| Formula | Space group | Case | Method | Lowest optical phonon at the zone centre (negative if imaginary) [cm⁻¹] |
|---|---|---|---|---|
| HfZrZnIn intermetallic | #99 | same cell size and shape as HfTiZnIn | r²SCAN | 102.4 |
| infinite-layer LaNiO2 | - | biaxial ε∥ = -1%, (100) plane | PBEsol | 111.2 |